Computed values

gaseous Mo(CO)5(SMe2) (name: pentacarbonyl(dimethyl sulfide)molybdenum) was studied in binary-encounter-Bethe (BEB) theory on G0W0 levels//ωB97X-D3(BJ) (remark: not checked against measurements), where its electron-impact total ionization cross section (TICS) at 8 eV equals 0.203 Å², its electron-impact total ionization cross section (TICS) at 10 eV equals 1.40 Å², its electron-impact total ionization cross section (TICS) at 12 eV equals 2.74 Å², its electron-impact total ionization cross section (TICS) at 15 eV equals 4.97 Å², its electron-impact total ionization cross section (TICS) at 20 eV equals 11.3 Å² and its electron-impact total ionization cross section (TICS) at 30 eV equals 21.0 Å². Within binary-encounter-Bethe (BEB) theory on G0W0 levels//ωB97X-D3(BJ), gaseous Mo(PhEt)(CO)2 (name: dicarbonyl(ethylbenzene)molybdenum) (remark: not checked against measurements) is found to have an electron-impact total ionization cross section (TICS) at 8 eV of 0.779 Å², an electron-impact total ionization cross section (TICS) at 10 eV of 2.27 Å², an electron-impact total ionization cross section (TICS) at 12 eV of 3.88 Å², an electron-impact total ionization cross section (TICS) at 15 eV of 7.13 Å², an electron-impact total ionization cross section (TICS) at 20 eV of 14.0 Å² and an electron-impact total ionization cross section (TICS) at 30 eV of 23.9 Å². gaseous Hf(NEtMe) (name: (ethylmethylamido)hafnium) was studied in binary-encounter-Bethe (BEB) theory on Hartree-Fock orbitals with an ωB97M-V threshold (remark: not checked against measurements), where its electron-impact total ionization cross section (TICS) at 8 eV equals 1.43 Å² and its electron-impact total ionization cross section (TICS) at 10 eV equals 3.00 Å². gaseous Rh(Me-amd)(CO)2 (name: dicarbonyl(N,N'-dimethylacetamidinato)rhodium) was studied in binary-encounter-Bethe (BEB) theory on G0W0 levels//ωB97X-D3(BJ) (remark: not checked against measurements), where its electron-impact total ionization cross section (TICS) at 8 eV equals 0.0535 Å², its electron-impact total ionization cross section (TICS) at 10 eV equals 0.906 Å², its electron-impact total ionization cross section (TICS) at 12 eV equals 2.31 Å², its electron-impact total ionization cross section (TICS) at 15 eV equals 4.77 Å², its electron-impact total ionization cross section (TICS) at 20 eV equals 10.5 Å² and its electron-impact total ionization cross section (TICS) at 30 eV equals 19.1 Å². Within binary-encounter-Bethe (BEB) theory on G0W0 levels//ωB97X-D3(BJ), gaseous Al(acac)2 (name: bis(acetylacetonato)aluminium) (remark: not checked against measurements) is found to have an electron-impact total ionization cross section (TICS) at 8 eV of 0.728 Å², an electron-impact total ionization cross section (TICS) at 10 eV of 1.39 Å², an electron-impact total ionization cross section (TICS) at 12 eV of 2.54 Å², an electron-impact total ionization cross section (TICS) at 15 eV of 5.54 Å², an electron-impact total ionization cross section (TICS) at 20 eV of 12.6 Å² and an electron-impact total ionization cross section (TICS) at 30 eV of 23.4 Å². gaseous Ru(CO)3(N2) (name: tricarbonyl(dinitrogen)ruthenium) was studied in binary-encounter-Bethe (BEB) theory on G0W0 levels//ωB97X-D3(BJ) (remark: not checked against measurements), where its electron-impact total ionization cross section (TICS) at 8 eV equals 0.0266 Å², its electron-impact total ionization cross section (TICS) at 10 eV equals 0.743 Å², its electron-impact total ionization cross section (TICS) at 12 eV equals 1.74 Å², its electron-impact total ionization cross section (TICS) at 15 eV equals 3.05 Å², its electron-impact total ionization cross section (TICS) at 20 eV equals 6.25 Å² and its electron-impact total ionization cross section (TICS) at 30 eV equals 11.7 Å². Within binary-encounter-Bethe (BEB) theory on G0W0 levels//ωB97X-D3(BJ), gaseous Fe(C4H6) (name: (butadiene)iron) (remark: not checked against measurements) is found to have an electron-impact total ionization cross section (TICS) at 8 eV of 0.232 Å², an electron-impact total ionization cross section (TICS) at 10 eV of 0.933 Å², an electron-impact total ionization cross section (TICS) at 12 eV of 1.76 Å², an electron-impact total ionization cross section (TICS) at 15 eV of 3.48 Å², an electron-impact total ionization cross section (TICS) at 20 eV of 6.46 Å² and an electron-impact total ionization cross section (TICS) at 30 eV of 10.7 Å².